First-principles data

Task: estimate the PBEsol result for BAlN₂ (space group #115) ((001) in-plane biaxial strain of -1%).
Answer: energy relative to the unstrained cell 2.877 meV/atom and mean in-plane stress, positive in tension -5.108 GPa

Task: estimate the PET-OMat-S+D3(BJ) (machine-learned potential) result for Hf₂SrBaO₆ (space group #123) ((110) in-plane biaxial strain of +0.8%).
Answer: energy relative to the unstrained cell 0.330 meV/atom and mean in-plane stress, positive in tension 2.462 GPa

Q: What does PET-OMat-S+D3(BJ) (machine-learned potential) give for ordered Ge₀.₅Si₀.₅O₂ (space group #4) ((001) in-plane biaxial strain of -0.75%)?
A: The energy relative to the unstrained cell is 0.289 meV/atom and the mean in-plane stress, positive in tension is -0.445 GPa.

Q: What does PET-OMat-S (machine-learned potential) give for Sn₂NiCu₂Ag₃ (space group #25) ((010) in-plane biaxial strain of -0.5%)?
A: The energy relative to the unstrained cell is 0.324 meV/atom and the mean in-plane stress, positive in tension is -0.589 GPa.